Calculated properties

[transition-state theory on optB88-vdW//r2SCAN+rVV10] pristine TiN(100), reaction MoOCl4 → MoOCl3* + Cl* at a full inhibitor layer of pyridine (bound by pyridine → C5H4N* + ½ H2; 4.5 per nm²), less one molecule per cell,, surface cell area 1.78 nm², p = 10 Pa (remark: not checked against measurements; no saddle was found; the products lie above the transition state; with estimated vibrations): log10 of the forward rate per site in s⁻¹ at 400 °C, ignoring the reverse reaction = 4.1